Computed values

* Pt5In3 in Pbam: HSE06 hybrid DFT formation energy -0.61 eV per atom
* YAu2Al4Si in P4/nmm, Cu at the Au position (5-fold site), site fraction 1/8: vdW-DF-cx density of states within about 0.4 eV of the Fermi level 0.227 states/eV per atom
* BaCaAu2 in Fm-3m: MS0 density of states within about 0.2 eV of the Fermi level 0.625 states/eV per atom, mean Fermi velocity 6.007 10⁵ m/s
* Sn8Ge3Si5 in Pm, As at the Sn position (site 2 of 8), site fraction 1/16: DFT-LDA (remark: doubtful: it includes the strain energy of another functional's geometry) substitution energy 0.12 eV